formula; symmetry; case; functional; result
Mg2ZnTe3; Cc; Mg vacancy, site 4a at 0 0.08 0, in the growth that favours it most; r²SCAN+rVV10 with HSE06 band edges; ΔH_f (E_F = E_VBM + E_g/2) 1.04 eV
tetragonal LaIr2Ge2(001) slab; P4/nmm; outermost layer La, subsurface Ir and, on the other side, outermost layer Ge, subsurface 2 Ir; r2SCAN meta-GGA; "surface energy averaged over both terminations 1.44 J/m²; directionally averaged mean tensile surface stress f 1.2 N/m"